Calculated properties

wurtzite GaN [P63mc], (10-10)-oriented surface, 13.9 Å film by Stillinger-Weber (force field) -> surface formation energy 2.09 J m⁻²
Ir3Pt [P63/mmc], (0001) surface, 4.5 Å film by DFT-r2SCAN -> DOS near EF (about ±0.2 eV) 1.187 states/eV per atom
ordered W0.5Mo0.5SeTe [P-6m2], point defect Sb_Se, 25% Sb by rev-vdW-DF2 (remark: doubtful) -> total spin magnetic moment of the cell 0.121 μ_B, maximum local spin moment 0.070 μ_B
AlInGa4P4As2 [Cm], (0 1 0)-oriented surface, 17.8 Å film by DFT-PBE -> VBM depth below vacuum 5.09 eV